DFT results

Ta3NbCo8 (P-4m2), neutral Nb-on-Ta antisite (next to 12 Co and 4 Ta), 24-atom cell; r2SCAN meta-GGA; electronic density of states near the Fermi level (within about 0.4 eV) 1.003 states/eV per atom; spin polarisation of the electronic states near the Fermi level 2.68 %; net μ_spin per cell 25.59 Bohr magnetons; maximum site-projected spin moment 1.536 Bohr magnetons
ordered Zr2.5Ti0.5Si2 (P4/m, tetragonal); DFT (PBEsol); mean atomic volume 18 Å^3/atom
SrSeO4 (Cmcm), (001) surface, 11.3 Å film; HSEsol (remark: doubtful: it includes the strain energy of another functional's geometry); γ_surf 0.3 J/m2
SrNiAl2 (R3m, rhombohedral), (11-20) slab, film thickness 10.5 Å; vdW-DF3-opt1 (remark: doubtful: it includes the strain energy of another functional's geometry); γ_surf 1.1 J/m2
Y2Pd2In (P4/mbm, tetragonal); r2SCAN meta-GGA; length of lattice vector a 7.743 Å; c-axis length 3.666 Å; calculated density 7.639 g/cm³; mean nearest-neighbour distance 2.861 Å; smallest interatomic separation 2.787 Å
B4NP2As (Cm, monoclinic); HSE06 hybrid DFT (remark: doubtful: it includes the strain energy of another functional's geometry); E_f -0.2 eV per atom
FeNbGe2 (P4/nmm), Mo substituting for Nb, 1 in 8; r2SCAN meta-GGA; energy of substitution 1.1 eV
La3Fe2Sn7 (P2/m, monoclinic), point defect Ba_La (next to 4 Fe and 10 Sn), 1-in-6 replacement; r2SCAN meta-GGA; electronic density of states near the Fermi level (within about 0.4 eV) 0.557 states/eV per atom; spin polarisation of the electronic states near the Fermi level -33.22 %; net μ_spin per cell 8.389 Bohr magnetons; maximum site-projected spin moment 2.271 Bohr magnetons
NbPd5Al (P4/mmm, tetragonal), neutral point defect Al_i, vs. pure elements, 28 atoms/cell; DFT (PBEsol); E_f -0.5 eV
Pt2Al (I4/mmm, tetragonal), neutral point defect V_Al, 27-atom cell, Al-rich growth conditions; HSE06 hybrid DFT (remark: doubtful: it includes the strain energy of another functional's geometry); E_f 3.0 eV
L12 ScAl3 (Pm-3m), neutral Sc vacancy, 32-atom cell, Sc-rich; r2SCAN meta-GGA; E_f 2.6 eV
NaLiNb2Se4 (P-3m1, trigonal), neutral point defect V_Nb, supercell of 32 atoms; DFT (PBEsol); calculated HOMO-LUMO gap 0.000 eV
Ga5P2As2Sb (C2, monoclinic); DFT-LDA; harmonic average of the effective mass of holes over crystal directions 0.115 m_e
Ta13Mo3 (Amm2), neutral He interstitial, 32-atom cell; DFT (PBEsol); electronic density of states near the Fermi level (within about 0.4 eV) 1.010 states/eV per atom
Zr6InAl (Pm-3), Mo substituting for Zr, 1 in 24; DFT (PBEsol); length of lattice vector a 5.503 Å; mean dopant-site bond length (CN = 14) 3.149 Å; change in average atomic volume -1.273 %
YB4 (yttrium tetraboride) (P4/mbm, tetragonal), vanadium-on-yttrium substitution, 1-in-8 replacement; PET-OMat-S (machine-learned potential); energy of substitution 3.9 eV
TaVSi (P-62m, hexagonal), neutral point defect H_i, supercell of 27 atoms; r²SCAN+D3(BJ); electronic density of states near the Fermi level (within about 0.4 eV) 0.464 states/eV per atom; spin polarisation of the electronic states near the Fermi level -38.16 %; net μ_spin per cell 10.54 Bohr magnetons; maximum site-projected spin moment 1.218 Bohr magnetons
orthorhombic Pt3Si; r²SCAN+SOC (remark: doubtful: it includes the strain energy of another functional's geometry); E_f -0.5 eV per atom [expt.: Pt3Si (phase not stated): formation enthalpy = -0.546 eV/atom (298 K)]
SnC5Si2 (I-4, tetragonal); SevenNet-0 (machine-learned potential); E_f 0.5 eV per atom
Ru2FeAl (P4/mmm, tetragonal), neutral point defect V_Fe, supercell of 32 atoms; r²SCAN+rVV10; electronic density of states near the Fermi level (within about 0.4 eV) 0.678 states/eV per atom; spin polarisation of the electronic states near the Fermi level 13.80 %; net μ_spin per cell 21.01 Bohr magnetons; maximum site-projected spin moment 3.049 Bohr magnetons
In2GaPSb2 (I-4m2, tetragonal), neutral point defect Ga_Sb, supercell of 30 atoms; DFT (PBEsol); calculated HOMO-LUMO gap 0.000 eV
Mg2Hf2Pt3 (R-3m, rhombohedral), (10-11) slab, film thickness 7.8 Å; HSE06 hybrid DFT; vacuum work function 3.2 eV
Fe2Pd3Ni3 (Pmmm, orthorhombic); HSE06 hybrid DFT; maximum site-projected spin moment 3.630 Bohr magnetons
Fe5Pt2PdNi2 (P4/mmm); PET-OMat-S (machine-learned potential) (remark: without LO-TO splitting); highest Γ-point phonon frequency 269 cm-1